Simulation summary

[optB88-vdW//rev-vdW-DF2] elementary step *SiHBr3 → *SiHBr2 + *Br on tetragonal-phase MoSi2(110) with mixed Mo/Si termination (remark: not checked against measurements): ΔrE for separately adsorbed species = -0.38 eV